Relaxed structures from a DFT study of these cases:
- solid Co(C13H19N2)2 (C13H19N2 has SMILES CC(C)N=c1cccccc1[N-]C(C)C); molecular crystal
- gaseous Co(C13H19N2)2 (C13H19N2 has SMILES CC(C)N=c1cccccc1[N-]C(C)C)

They can include metastable forms, forms that only their symmetry keeps from distorting, and reference structures, such as a clean host or a free molecule. Many lattices were held, and may come from another functional.

The crystal (Co(C13H19N2)2, net moment 6 μB), relaxed in rev-vdW-DF2 with the lattice free:
{"group": "P-1", "cell": {"a": 9.289, "b": 10.681, "c": 12.788, "alpha": 76.65, "beta": 76.69, "gamma": 85.21}, "sites": [["C", "2i", 0.013, 0.2321, 0.5418], ["C", "2i", 0.021, 0.6551, 0.3072], ["C", "2i", 0.0264, 0.5278, 0.8487], ["C", "2i", 0.0361, 0.9754, 0.8496], ["C", "2i", 0.0758, 0.1164, 0.1593], ["C", "2i", 0.0792, 0.5651, 0.1309], ["C", "2i", 0.0857, 0.8403, 0.503], ["C", "2i", 0.0939, 0.4303, 0.6317], ["C", "2i", 0.1057, 0.652, 0.1929], ["C", "2i", 0.1372, 0.5697, 0.7559], ["C", "2i", 0.1449, 0.1942, 0.0442], ["C", "2i", 0.1599, 0.1569, 0.5485], ["C", "2i", 0.1633, 0.5252, 0.6586], ["C", "2i", 0.2656, 0.2384, 0.2485], ["C", "2i", 0.2825, 0.1042, 0.2509], ["C", "2i", 0.3066, 0.7475, 0.0419], ["C", "2i", 0.3454, 0.3223, 0.2806], ["C", "2i", 0.3625, 0.1976, 0.7639], ["C", "2i", 0.3801, 0.8774, 0.0006], ["C", "2i", 0.399, 0.0172, 0.2961], ["C", "2i", 0.4253, 0.6388, 0.0421], ["C", "2i", 0.4366, 0.6602, 0.3598], ["C", "2i", 0.4549, 0.8204, 0.6516], ["C", "2i", 0.4721, 0.299, 0.3242], ["C", "2i", 0.4869, 0.9406, 0.6638], ["C", "2i", 0.4988, 0.7953, 0.3292], ["Co", "2i", 0.2148, 0.8568, 0.2481], ["H", "2i", 0.0147, 0.1833, 0.2102], ["H", "2i", 0.0175, 0.9574, 0.0983], ["H", "2i", 0.0192, 0.5759, 0.9167], ["H", "2i", 0.0286, 0.8525, 0.5859], ["H", "2i", 0.0355, 0.3259, 0.483], ["H", "2i", 0.0587, 0.2495, 0.0046], ["H", "2i", 0.0874, 0.0327, 0.7685], ["H", "2i", 0.1099, 0.9363, 0.4496], ["H", "2i", 0.1243, 0.92, 0.8868], ["H", "2i", 0.1383, 0.06, 0.6009], ["H", "2i", 0.1401, 0.4166, 0.5483], ["H", "2i", 0.1536, 0.5742, 0.05], ["H", "2i", 0.1707, 0.2857, 0.217], ["H", "2i", 0.1915, 0.7879, 0.509], ["H", "2i", 0.2004, 0.1284, 0.9917], ["H", "2i", 0.2086, 0.6446, 0.7592], ["H", "2i", 0.2205, 0.1461, 0.4663], ["H", "2i", 0.2271, 0.2618, 0.046], ["H", "2i", 0.2309, 0.206, 0.5832], ["H", "2i", 0.2382, 0.7394, 0.9832], ["H", "2i", 0.2533, 0.5709, 0.5927], ["H", "2i", 0.2773, 0.2697, 0.7402], ["H", "2i", 0.2976, 0.9571, 0.9947], ["H", "2i", 0.3007, 0.4217, 0.2692], ["H", "2i", 0.3148, 0.1016, 0.7875], ["H", "2i", 0.3325, 0.6539, 0.4223], ["H", "2i", 0.3572, 0.8211, 0.6168], ["H", "2i", 0.3775, 0.5431, 0.0735], ["H", "2i", 0.3924, 0.2175, 0.8369], ["H", "2i", 0.4092, 0.0167, 0.6366], ["H", "2i", 0.414, 0.633, 0.2871], ["H", "2i", 0.448, 0.8919, 0.0568], ["H", "2i", 0.4524, 0.882, 0.9184], ["H", "2i", 0.4718, 0.1876, 0.5961], ["H", "2i", 0.4817, 0.4098, 0.6076], ["H", "2i", 0.4824, 0.6184, 0.6587], ["H", "2i", 0.4906, 0.6438, 0.9577], ["H", "2i", 0.4987, 0.351, 0.9058], ["N", "2i", 0.0628, 0.7468, 0.3488], ["N", "2i", 0.1901, 0.0436, 0.2137], ["N", "2i", 0.2103, 0.7406, 0.1519], ["N", "2i", 0.3883, 0.8932, 0.2946]]}

A free molecule (26 C, 1 Co, 38 H and 4 N atoms, net moment 3 μB), relaxed in rev-vdW-DF2:
69
pbc="F F F"
H 4.64 -3.41 3.868
H -4.192 2.441 -4.902
H 4.646 -3.85 1.542
H 3.207 -1.909 5.007
H -2.254 3.721 -4.445
H -4.854 0.455 -3.798
H 3.279 -3.055 -0.087
H 1.625 -0.506 4.183
H -0.596 3.359 -2.939
H -3.904 -0.606 -2.026
H 1.27 -4.121 -0.466
H 1.169 -4.164 -2.248
H -0.19 -3.52 -1.294
H 1.305 -0.414 -2.744
H 1.073 -1.985 -3.557
H -0.207 -1.325 -2.506
H -0.928 2.225 1.539
H -1.371 2.381 3.264
H -1.859 0.937 2.337
H 1.504 2.653 2.294
H 2.293 1.56 3.455
H 1.028 2.691 4.012
H -0.215 4.234 -0.961
H 1.542 4.541 -0.865
H 0.718 3.625 0.424
H 2.614 0.966 -1.461
H 3.18 2.612 -1.067
H 2.317 1.641 0.158
H -4.698 -1.376 0.988
H -4.512 0.099 0.001
H -3.674 -0.035 1.564
H -2.716 -2.924 1.357
H -1.69 -1.556 1.869
H -1.156 -2.616 0.546
H 2.588 -2.244 -1.641
H 0.036 0.425 3.827
H 1.152 2.695 -2.479
H -3.107 -1.883 -0.834
C 3.911 -2.867 3.262
C -3.545 2.086 -4.096
C 3.9 -3.129 1.893
C 3.072 -1.972 3.923
C -2.398 2.83 -3.825
C -3.936 0.926 -3.43
C 3.065 -2.635 0.896
C 2.097 -1.118 3.415
C -1.383 2.607 -2.899
C -3.351 0.277 -2.347
C 1.999 -1.696 0.907
C 1.601 -0.892 2.104
C -1.177 1.593 -1.924
C -2.179 0.536 -1.588
N 1.285 -1.421 -0.195
N 0.683 0.055 1.847
N -0.052 1.525 -1.197
N -1.846 -0.213 -0.523
C 0.908 -3.58 -1.352
C 0.884 -1.423 -2.63
C -1.055 1.671 2.484
C 1.336 2.031 3.186
C 0.751 3.802 -0.662
C 2.365 1.888 -0.914
C -3.988 -0.597 0.67
C -2.035 -2.137 0.999
C 1.5 -2.165 -1.444
C 0.247 0.987 2.896
C 1.042 2.485 -1.396
C -2.762 -1.236 0
Co 0.003 0.019 0.028

A free molecule (26 C, 1 Co, 38 H and 4 N atoms, net moment 3 μB), relaxed in rev-vdW-DF2:
69
pbc="F F F"
H 4.565 -3.072 4.201
H -4.565 3.072 -4.201
H 4.185 -4.099 2.102
H 3.536 -1.097 5.003
H -2.547 4.237 -3.782
H -5.174 0.959 -3.324
H 2.89 -3.412 0.365
H 1.912 0.181 4.055
H -0.723 3.594 -2.586
H -4.079 -0.362 -1.833
H -0.413 -2.278 -2.024
H 0.831 -2.544 -3.275
H 0.517 -0.899 -2.654
H 3.821 -1.905 -1.093
H 3.292 -2.405 -2.723
H 3.02 -0.732 -2.166
H -1.699 -0.157 3.382
H -1.201 0.998 4.648
H -0.258 -0.493 4.372
H -1.665 1.672 1.597
H -0.233 2.712 1.43
H -1.241 2.82 2.898
H 1.842 2.398 0.558
H 3.032 2.868 -0.685
H 2.556 1.156 -0.497
H 0.825 2.294 -3.671
H 2.424 2.884 -3.137
H 2.013 1.155 -2.994
H -4.388 0.103 0.392
H -3.334 -0.266 1.778
H -4.515 -1.477 1.213
H -2.622 -3.144 1.063
H -1.407 -1.929 1.554
H -1.197 -2.832 0.036
H 1.656 -3.262 -1.062
H 0.843 1.58 3.362
H 0.745 3.463 -1.4
H -3.245 -1.781 -0.9
C 3.845 -2.587 3.538
C -3.845 2.587 -3.538
C 3.627 -3.177 2.294
C 3.223 -1.432 4.009
C -2.647 3.259 -3.298
C -4.202 1.35 -3.005
C 2.827 -2.758 1.235
C 2.234 -0.648 3.423
C -1.535 2.867 -2.56
C -3.526 0.539 -2.098
C 1.947 -1.655 1.071
C 1.572 -0.713 2.168
C -1.257 1.713 -1.779
C -2.263 0.655 -1.46
N 1.331 -1.408 -0.096
N 0.574 0.126 1.848
N -0.057 1.515 -1.21
N -1.847 -0.233 -0.543
C 0.58 -1.962 -2.374
C 3.032 -1.787 -1.85
C -0.83 0.305 3.877
C -0.827 2.128 2.147
C 2.189 2.195 -0.465
C 1.611 2.176 -2.911
C -3.814 -0.694 0.884
C -1.942 -2.361 0.692
C 1.651 -2.179 -1.304
C 0.016 1.057 2.839
C 1.075 2.408 -1.491
C -2.743 -1.286 -0.044
Co 0 0 0
